Calculated properties

RbBSe3 [P21/c], S_Se, 4e site, x = 0.04, y = 0.69, z = 0.86, in the growth limit that most favours the defect
functional: r2SCAN+rVV10 with HSE06 band edges
remark: further charges may be stable
E_f(q = +1, E_F = E_VBM): 0.00 eV
E_f(q = 0, E_F = E_VBM): 0.02 eV

orthorhombic chromium(III) vanadate, (112) surface plane, terminated by a half layer of O over a half layer of O and O
functional: r2SCAN+U
surface relaxation Δz of the outer O atoms (relative to the slab center, outward positive): 0.09 Å